First-principles data

Q: What does DFT (PBE) give for a (112̄0)-oriented Cs₂HF surface in R3̄m, rhombohedral (6.6 Å thick)?
A: The ionization potential is 3.13 eV.

Q: What does r2SCAN+D3(BJ) give for a (112̄0)-cut slab of Cd₂PCl (about 9 Å thick, orientation given in the ordered crystal's axes, with arsenic in place of the outermost phosphorus)?
A: The ionization potential is 5.38 eV.

Task: estimate the PBE+D3(BJ) result for a sheet of MoSeTe in P63mc (3 layers) (remark: doubtful).
Answer: ionization potential 5.44 eV

Task: estimate the optB88-vdW result for a (112̄0)-oriented GaAl₂As₃ surface in P3m1, trigonal (4.0 Å thick).
Answer: ionization potential 5.56 eV

Q: What does HSE06@PBE give for a (112̄0)-oriented In₃P₂As surface in P3m1, trigonal (6.2 Å thick)?
A: The ionization potential is 5.46 eV.

Task: estimate the r2SCAN+rVV10 result for the (11-20) surface of Zn4SSe2Te in P3m1 (8.2 Å film).
Answer: ionization potential 5.85 eV

Task: estimate the r2SCAN meta-GGA result for a sheet of Bi2Sb2SeTe5 (remark: doubtful).
Answer: ionization potential 5.40 eV

Task: estimate the WC result for a (112̄0)-oriented YAlO₃ surface in R3̄c, rhombohedral (10.6 Å thick).
Answer: ionization potential 6.47 eV

Task: estimate the DFT (PBE) result for the (11-20) surface of CuGaPCl in R3m (5.8 Å film).
Answer: ionization potential 5.52 eV

Task: estimate the r2SCAN+D3(BJ) result for a (100)-oriented Ga₃PSb₂ surface in I4̄m2, tetragonal (4.2 Å thick).
Answer: ionization potential 4.95 eV

Q: What does PBE+D3 give for a (0001)-cut slab of Ge₃N₄ (~8 Å thick, outermost N replaced by Sb)?
A: The ionization potential is 4.92 eV.

Q: What does DFT-LDA give for a (112̄0)-oriented Al₂GaP₂As surface in P3m1, trigonal (3.9 Å thick)?
A: The ionization potential is 5.83 eV.

Task: estimate the r2SCAN+rVV10 result for a two-dimensional (2D) nanosheet of CrSiTe₃ in R3̄, rhombohedral (3-layer).
Answer: ionization potential 5.27 eV

Q: What does DFT (PBE) give for the (010) surface of Cd3Zn2S2Se3 in Cm (6.2 Å film)?
A: The ionization potential is 5.77 eV.

Task: estimate the HSE06 hybrid DFT result for a two-dimensional (2D) nanosheet of GeO.
Answer: ionization potential 6.31 eV

Task: estimate the DFT (PBE) result for a sheet of Al3GaSe2S2 (remark: doubtful).
Answer: ionization potential 5.76 eV

Task: estimate the HSE06 hybrid DFT result for a (101̄0)-oriented 4H-SiC surface (film thickness: 10.7 Å, termination: H).
Answer: ionization potential 5.59 eV

Q: What does r2SCAN meta-GGA give for a (001)-oriented NaCl-type YbTe surface (6.2 Å thick) (remark: doubtful)?
A: The ionization potential is 3.00 eV.

Task: estimate the DFT (PBE) result for a (110)-oriented θ-Al₂O₃ surface (11.4 Å thick).
Answer: ionization potential 6.42 eV

Q: What does HSE06@PBE give for a two-dimensional (2D) nanosheet of ordered WS₁.₅Se₀.₅ in Pm, monoclinic (1 monolayer) (remark: doubtful)?
A: The ionization potential is 5.92 eV.

Task: estimate the r2SCAN meta-GGA result for a (112̄0)-oriented ordered W₀.₅Mo₀.₅N surface in P3m1, trigonal (5.9 Å thick).
Answer: ionization potential 4.10 eV

Q: What does DFT (PBEsol) give for a (112̄0)-oriented NaYbS₂ surface in R3̄m, rhombohedral (3.9 Å thick) (remark: 4f levels left out)?
A: The ionization potential is 5.76 eV.

Task: estimate the RPBE result for the (010) surface of HfSnO4 in P21/m (3.5 Å film).
Answer: ionization potential 7.51 eV

Q: What does DFT (PBEsol) give for a (100)-oriented Sr₄CuCoN₄ surface in C2/m, monoclinic (6.2 Å thick)?
A: The ionization potential is 2.03 eV.

Task: estimate the r2SCAN meta-GGA result for a (112̄0)-oriented MgZn₄S₄Se surface in R3m, rhombohedral (3.9 Å thick).
Answer: ionization potential 6.19 eV

Task: estimate the vdW-DF2 result for a two-dimensional (2D) nanosheet of ordered AlTe₀.₅Se₀.₅ (remark: doubtful).
Answer: ionization potential 5.13 eV

Q: What does r2SCAN meta-GGA give for a (001)-oriented monoclinic HfO₂ surface (5.2 Å thick) (remark: doubtful: the cells may differ in a second way, such as a distortion that only some of them made, so their differences needn't come from the stated change)?
A: The ionization potential is 7.47 eV.

Q: What does DFT-LDA give for the (0001) surface of lonsdaleite (C) in P63/mmc (12.5 Å film, hydrogen-capped)?
A: The ionization potential is 3.39 eV.

Q: What does DFT (PBEsol) give for a two-dimensional (2D) nanosheet of Al₄InGaSe₆ (remark: doubtful)?
A: The ionization potential is 5.94 eV.

Q: What does HSE06@PBE give for a (010)-oriented SnGe₃Se₂Te₂ surface in Cm, monoclinic (10.3 Å thick)?
A: The ionization potential is 4.79 eV.

Q: What does revTPSS give for a (100)-oriented CsCNS surface in Pnma, orthorhombic (4.0 Å thick)?
A: The ionization potential is 5.88 eV.

Q: What does PBE+D3(BJ) give for a (010)-oriented ordered Sn₀.₅Ge₀.₅O₂ surface in Cmmm, orthorhombic (9.8 Å thick)?
A: The ionization potential is 7.12 eV.